Calculations on the (001) surface of KF (Fm-3m) (16.3 Å film) with PBEsol yield a VBM depth below vacuum of 5.8 eV. Experiment gives KF (Fm-3m) an ionisation energy of 10.44 eV (photoelectric threshold).
With PBE, we obtain for spinel ZnGa2O4 (Fd-3m) a lattice parameter a of 8.450 Å. In the lab, ZnGa2O4 (Fd-3m) shows a = 8.37 Å (spinel).